DFT results

[PET-OMat-S (machine-learned potential)] In3Ga2AlAs6 (P3m1, No. 156): frequency of the lowest Γ-point optical mode (negative values denote imaginary frequencies) = 30.04 cm^-1